First-principles data

zinc-blende SiGe [F-43m], P on Ge's site next to interstitial O, an ordered alloy, charge +1, Cs symmetry by r2SCAN meta-GGA → bond length O-Si (at the defect, 64-site cell, one k-point) 1.599 Å, mean distance from P to 4 Si neighbours (for the defect's P, 64-site cell, one k-point) 2.339 Å, net spin moment 0 μB